Calculated properties

Compound & Space group & Case & Method & Remark & p-orbital spin population in the atom's PAW sphere [electrons] \\
\hline
MgO (magnesium oxide) & Fm-3m & Al_Mg-Sc_Mg complex, charge +1, spin 1/2, about C2v symmetry, nucleus: O with 6 Mg at 2.08 to 2.13 Å, 3.62 Å from the atom with the most spin, mean of 4 alike & HSE06 hybrid DFT & - & 0.001 \\
w-aluminum nitride & - & B_Al-Ga_Al complex, charge +1, spin 1/2, about C1 symmetry, nucleus: N with 3 Al at 1.88 to 1.90 Å, with the most spin & HSE06 hybrid DFT & - & 0.512 \\
rutile tin dioxide & - & vanadium substituting for Sn, charge 0, spin 1/2, about D2h symmetry, nucleus: O with 1 V at 1.97 Å and 2 Sn at 2.08 Å, 1.97 Å from the atom with the most spin, mean of 4 alike & HSE06 hybrid DFT & - & -0.014 \\
monoclinic hafnia & P2_1/c & Mg_Hf-Nb_Hf complex, charge 0, spin 1/2, about C1 symmetry, nucleus: O with 2 Hf at 2.00 to 2.01 Å and 1 Mg at 2.11 Å, 2.72 Å from the atom with the most spin & HSE06 hybrid DFT & this charge is never the stable one & 0.033 \\
ordered Hf0.5Zr0.5O2 & Pc & Cr_Hf, polar orthorhombic phase, Hf and Zr in alternate (001) planes, charge -2, spin 2, about C1 symmetry, nucleus: O with 1 Hf at 2.01 Å, 1 Cr at 2.09 Å and 1 Zr at 2.11 Å, 2.09 Å from the atom with the most spin & HSE06 hybrid DFT & - & -0.007 \\
zircon-type hafnium silicate & - & Si_Hf-Vac_Hf complex, charge -1, spin 1/2, about C1 symmetry, nucleus: O with 1 Si at 1.63 Å and 2 Hf at 2.11 to 2.32 Å, 2.78 Å from the atom with the most spin & HSE06 hybrid DFT & - & 0.023 \\
beta-Si3N4 & P63/m & Hf on Si's site next to interstitial O, charge -1, spin 1/2, about C1 symmetry, nucleus: O with 1 Si at 1.79 Å, 1 Hf at 2.04 Å and 1 N at 2.06 Å, part of the defect and with the most spin & HSE06 hybrid DFT & this charge is never the stable one & 0.420 \\
m-zirconium dioxide & - & Ge_Zr-Si_Zr complex, charge -1, spin 1/2, about C1 symmetry, nucleus: O with 1 Ge at 1.85 Å and 2 Zr at 2.07 to 2.17 Å, 1.85 Å from the atom with the most spin & HSE06 hybrid DFT & this charge is never the stable one & 0.070 \\
BN & F-43m & Ni on B's site, charge +1, spin 1, about Cs symmetry, nucleus: N with 3 B at 1.53 to 1.57 Å and 1 Ni at 1.77 Å, 1.77 Å from the atom with the most spin, mean of 2 alike & HSE06 hybrid DFT & - & 0.151 \\
hexagonal lanthana & P-3m1 & Cr_La, charge 0, spin 3/2, about Cs symmetry, nucleus: O with 1 Cr at 1.94 Å and 3 La at 2.47 to 2.54 Å, 1.94 Å from the atom with the most spin & HSE06 hybrid DFT & - & 0.008 \\
sinoite (disilicon dinitride oxide) & - & Ni_Si, charge -1, spin 3/2, about C1 symmetry, nucleus: N with 2 Si at 1.68 Å and 1 Ni at 1.88 Å, 1.88 Å from the atom with the most spin, mean of 2 alike & HSE06 hybrid DFT & - & 0.129 \\
low quartz (silica) & - & Ge_Si-S_O complex, charge -1, spin 1/2, about C1 symmetry, nucleus: O with 2 Si at 1.60 to 1.62 Å, 4.24 Å from the atom with the most spin & HSE06 hybrid DFT & a lower, rearranged state exists & 0.004 \\